First-principles data

| formula | case | functional | remark | result |
|---|---|---|---|---|
| the aqueous reaction H3PO4 + Si(OH)3(OGe(OH)3) → Si(OH)3(OP(O)(OH)2) + Ge(OH)4 | undissociated molecules at 1 mol/L in pure water, no explicit solvent | PBE0-D3(BJ)/SMD//B3LYP-D4 | checked against only a few measurements | Gibbs free energy change for the reaction at 25 °C 2.7 kJ mol⁻¹ |
| aqueous reaction H7FO12Si8 (SMILES F[Si]12O[SiH]3O[SiH]4O[SiH]5O[SiH](O3)O[SiH](O[SiH](O5)O[SiH](O4)O1)O2) + H2O → H9FO13Si8 (SMILES O[SiH]1O[SiH]2O[SiH]3O[SiH](O1)O[SiH]1O[SiH](O3)O[SiH](O2)O[Si](O)(F)O1) | undissociated molecules at 1 mol/L in pure water, no explicit solvent | PBE0-D3(BJ)/SMD//B3LYP-D4 | checked against only a few measurements | Gibbs free energy change for the reaction at 25 °C 16.9 kJ mol⁻¹ |
| aqueous reaction Si(CH3)3(NHSi(NH2)3) + H3PO4 → Si(CH3)3(NH2) + Si(NH2)3(OP(O)(OH)2) | undissociated molecules at 1 mol/L in pure water, no explicit solvent | ωB97M-V/C-PCM//B3LYP-D4 | checked against only a few measurements | Gibbs free energy change for the reaction at 25 °C -68.8 kJ mol⁻¹ |
| conversion of SiH₂F₂ and H₂O₂ to H₂O and SiHF₂(OH) in an aqueous medium | undissociated molecules at 1 mol/L in pure water, no explicit solvent | ωB97M-V/SMD//B3LYP-D4 | checked against only a few measurements | Gibbs free energy change for the reaction at 25 °C -453.9 kJ mol⁻¹; E_el(products) − E_el(reactants) -470.4 kJ mol⁻¹ |